Calculated properties

Calculations on TaAg2Cu3 in P4mm, #99 (P = 16 GPa) with HSEsol+SOC yield a theoretical band gap of 0.0 eV.